Simulation summary

Compound & Symmetry & Method & Result \\
\hline
C16H18N2O & P-1 & r2SCAN+rVV10 & electron effective mass at 21° from the a axis 11 m_e; electron effective mass at 14° from the b axis 21 m_e; me* at 18° from the ab-plane normal 47 m_e \\
Ba2CaNpO6 & P21/c & r2SCAN & magnetic moment 0.1 μB per atom \\
Ti3Fe4Si4 & Immm & r2SCAN & normalized volume derivative of the magnetic moment, (V/M)(dM/dV) 1.77; bulk modulus 151 GPa \\
Sr2Ag5Zn5 & Pmmm & r2SCAN & width of the photon-energy range with hyperbolic dispersion 0.00 eV; absorptive part ε2 of the interband dielectric function averaged from 800 to 2500 nm 30 \\
Ca2NiB10 & Pbam & r2SCAN & atomic volume 10 Å^3/atom \\
MnSO4 & C2/c & HSE06 & computed min. direct gap 5.12 eV \\
La2MgCoBi & P4/mmm & r2SCAN+rVV10 & Mg–Co nearest-neighbor distance 2.50 Å; La–Co nearest-neighbor distance 2.58 Å; La–Bi nearest-neighbor distance 3.59 Å \\
HfZr2N3 & P-3m1 & r2SCAN & Hf 5d PDOS at EF (states/eV/Hf atom) 0.39; Zr 4d PDOS at EF (states/eV/Zr atom) 0.56; N 2p PDOS at EF (states/eV/N atom) 0.11 \\
Ba3Sr3ZnIn2 & P-62m & r2SCAN & mean Bader charge on barium atoms 0.86 e; mean Bader charge on strontium atoms 1.18 e; mean Bader charge on zinc atoms -1.87 e; mean Bader charge on indium atoms -2.13 e \\
AgSe & Cmcm & r2SCAN+rVV10 & mean Bader charge on silver atoms 0.32 e; mean Bader charge on selenium atoms -0.32 e \\
Mg8Pd2Bi & C2/m & r2SCAN & mean Bader charge on magnesium atoms 1.38 e; mean Bader charge on palladium atoms -4.27 e; mean Bader charge on bismuth atoms -2.47 e \\
In3Se2S2 & C2/m & r2SCAN+rVV10 & elastic stiffness C46 13.3 GPa \\